{"formula": "3C-silicon carbide", "sg": "F-43m", "case": "substitutional fluorine on the carbon site (F_C), q = +3", "xc": "HSE06 (partly with r2SCAN force constants) + T-matrix", "remark": "not checked against measurements; the defect's scattering is probably a little low; a weak resonance can come from the cell's size; rough, as a distortion around the defect is nearly unstable", "phonon-scattering resonance frequency f_res [THz]": 3.6}
{"formula": "diamond (carbon)", "case": "substitutional Mn atom, charge state +1, 2 unpaired electrons", "xc": "HSE06 (partly with r2SCAN force constants) + T-matrix", "remark": "not checked against measurements; leaves out scattering by the defect's spin or reorientation; from a small supercell, whose images affect the defect strongly", "phonon-scattering resonance frequency f_res [THz]": 6.6}